Computed values

Formula & Space group & System & Theory & Result \\
\hline
TaW$_2$MoSe$_8$ & P3m1, No. 156 & (0001) in-plane biaxial strain of -1.2% & PBE+D3(BJ) & N(E) within ~0.4 eV of E$_F$ 0.212 states/eV per atom; strain energy per atom 4.286 meV per atom; mean in-plane stress σ$_∥$ (positive = tensile) -2.764 GPa \\
Mn2Cd2N & Cmmm & - & GGA-PBEsol & N(E) within ~0.4 eV of E$_F$ 0.607 states/eV per atom; largest atomic spin magnetic moment 2.840 μ_B \\